Simulation summary

Within r²SCAN+rVV10, the removal of one surface atom as AlCl3(g) on initially pristine α-Al2O3(0001) after substitution of 2 Cl for each of 2.9 O atoms per nm² (1.37 nm² slab cell) (remark: not checked against measurements; a rebuilt layer, which a real surface needn't reach; an upper bound) is found to have a removal energy (at the easiest site found, with any ligands taken from the surface) of 5.73 eV.

SiH3SiH2SiH2 adsorbed on the Si-terminated NiSi2(111) surface pre-covered by 8.7 Cl nm⁻² (slab cell with a surface area of 1.15 nm²) was studied in optB88-vdW//rev-vdW-DF2 (remark: the same calculation in rev-vdW-DF2 missed its lab check on clean surfaces; the surface itself rearranges; the layer rearranges into a higher form than its reference, and a lower one may exist; an adsorbed state may be short-lived), where its change in adsorption energy from the clean surface (positive if weaker) equals 1.38 eV.